DFT results

LAK on r²SCAN geometries gives an O atom (bonded to 1 In and 3 Zn; 2.82 Å from the defect) at an O vacancy holding two H (charge 0; as two H on metals; the missing O was bonded to 1 Ga and 3 Zn; nearest metals Ga at 1.6 Å, Zn at 2.1 Å, Zn at 2.2 Å, Zn at 2.7 Å and Zn at 3.4 Å) in amorphous InGaZnO_x (In/Ga/Zn molar ratio 1/3/6) (remark: such values missed their lab check; a learned potential made the glass) a nuclear quadrupole coupling constant C_Q of ¹⁷O of 1.53 MHz.

LAK on r²SCAN geometries predicts that an O atom (bonded to 1 Ga and 3 Zn at 1.90 to 2.13 Å) in non-crystalline Ga-Zn oxide of metal composition Ga:Zn = 1:5 (pristine structure from quench run 7) (remark: such values missed their lab check; a learned potential made the glass) has a nuclear quadrupole coupling constant C_Q of ¹⁷O of -3.69 MHz.

DFT-r2SCAN gives an O atom (bonded to 4 In; 2.66 Å from the defect) at an O vacancy (charge +2; the missing O was bonded to 4 In; nearest metals In at 2.4 Å, In at 2.4 Å, In at 2.5 Å, In at 2.6 Å and Zn at 3.7 Å) in non-crystalline In-Zn oxide of metal composition In:Zn = 5:1 (remark: such values missed their lab check; a learned potential made the glass) a nuclear quadrupole coupling constant C_Q of ¹⁷O of 2.23 MHz and an electric field gradient asymmetry parameter of 0.70.

HSE06 on r²SCAN geometries predicts that an O atom (bonded to 3 In and 1 Zn; 3.33 Å from the defect) at interstitial H (charge -1; as H on metal; nearest metals Zn at 1.6 Å, In at 1.9 Å, In at 3.0 Å, In at 3.4 Å and In at 3.5 Å) in amorphous InGaZnO_x (In/Ga/Zn molar ratio 3/1/1) (remark: such values missed their lab check; a learned potential made the glass; usually not the lowest form at this charge) has a nuclear quadrupole coupling constant C_Q of ¹⁷O of 2.60 MHz.

HSE06 on r²SCAN geometries predicts that an O atom (bonded to 2 Ga and 1 Zn; 3.81 Å from the defect) at interstitial H (charge +1; as a hydroxyl; nearest metals Ga at 2.3 Å, Zn at 2.4 Å, Ga at 2.5 Å, Ga at 2.5 Å and Zn at 2.6 Å) in non-crystalline Ga-Zn oxide of metal composition Ga:Zn = 2:1 (remark: such values missed their lab check; a learned potential made the glass) has a nuclear quadrupole coupling constant C_Q of ¹⁷O of 5.46 MHz.

DFT-r2SCAN gives an O atom (bonded to 3 Ga; 2.67 Å from the defect) at an O vacancy holding one H (charge +1; as H on metal; the missing O was bonded to 3 Ga; nearest metals Ga at 1.9 Å, Ga at 2.1 Å, Ga at 2.1 Å, Ga at 3.0 Å and Ga at 3.2 Å) in Ga2O3 (amorphous) (remark: such values missed their lab check; a learned potential made the glass) a nuclear quadrupole coupling constant C_Q of ¹⁷O of 5.36 MHz and an electric field gradient asymmetry parameter of 0.80.

HSE06 on r²SCAN geometries predicts that an O atom (bonded to 3 In; 2.80 Å from the defect) at interstitial H (charge -1; as H on metal; nearest metals Ga at 1.6 Å, In at 2.0 Å, Zn at 3.0 Å, Ga at 3.1 Å and In at 3.5 Å) in amorphous InGaZnO_x (In/Ga/Zn molar ratio 2/3/1) (remark: such values missed their lab check; a learned potential made the glass; usually not the lowest form at this charge; includes a lasting rearrangement of the glass) has a nuclear quadrupole coupling constant C_Q of ¹⁷O of 4.57 MHz.

LAK on r²SCAN geometries predicts that an O atom (bonded to 2 In, 1 Ga and 1 Zn; 3.50 Å from the defect) at two interstitial H from a split H2 (charge 0; as one H on metal and a hydroxyl; the metals nearest to either H are Zn at 1.7 Å, Zn at 1.8 Å, In at 2.7 Å, Zn at 2.7 Å and Zn at 2.7 Å) in amorphous InGaZnO_x (In/Ga/Zn molar ratio 5/1/6) (remark: such values missed their lab check; a learned potential made the glass; the sign means little, as η is near 1) has a nuclear quadrupole coupling constant C_Q of ¹⁷O of 1.65 MHz.